DFT results

Formula & Space group & System & Theory & Result \\
\hline
SrGeN$_2$ & I-42d, tetragonal & - & DFT-r2SCAN & largest linear electro-optic coefficient 3.38 pm/V; maximum n³r 42.2 pm/V; maximum electro-optic figure of merit n³r/ε (ε along the field) 2.78 pm/V \\
brezinaite (Cr$_3$S$_4$) & - & - & DFT-PBEsol & intrinsic resistivity at 300 K 190.0 uOhm cm \\
quadruple perovskite SrCu$_3$Sn$_4$O$_{12}$ & - & 600 K & DFT-r2SCAN & frequency at 50% cumulative lattice thermal conductivity for 100 nm grains 90 cm^-1; frequency at 90% cumulative lattice thermal conductivity for 100 nm grains 236 cm^-1 \\
AuInSnS3 & Cmcm & - & HSE06+SOC & n$_i$(600 K) 4.1e+14 cm⁻³; n$_i$(900 K) 4.8e+16 cm⁻³ \\